First-principles data

1. TaN (space group P-62m), Fe migration by the interstitial mechanism: PBEsol on r2SCAN geometries (remark: not checked against measurements; may not be converged with the cell's size; a lower path may be missing) solution energy at the highest saddle point, relative to bulk Fe 7.48 eV
2. ZrB2 (space group #191), Ti_i diffusion: PBEsol on r2SCAN geometries (remark: not checked against measurements; may not be converged with the cell's size; a lower path may be missing) solution energy at the highest saddle point, relative to bulk Ti 11.72 eV